Simulation summary

- clean (111) surface of copper, (cyclopentadienyl)tris(dimethylamido)hafnium adsorbed on a full inhibitor layer of methanethiol (bound by MeSH → CH3S* + ½ H2; 6.1 per nm²), 1.48 nm² cell, gas at 10 Pa: transition-state theory on rev-vdW-DF2//r2SCAN+rVV10 (remark: not checked against measurements; with estimated vibrations) log10(equilibrium coverage) of the molecularly adsorbed species at 250 °C, as a fraction of sites and with reactions neglected -10.0
- a-SiO2 with a surface OH coverage of 4.1 per nm², RuO4 adsorbed on a full inhibitor layer of butanoic acid (bound by nPrCOOH + OH* → C4H7O2* + H2O; 3.4 per nm²), less one molecule per cell,, 1.45 nm² cell, gas at 10 Pa: transition-state theory on r2SCAN+rVV10 (remark: not checked against measurements; one patch of a glass that a learned potential made; the slab has a lower form; with estimated vibrations) log10(equilibrium coverage) of the molecularly adsorbed species at 250 °C, as a fraction of sites and with reactions neglected -6.7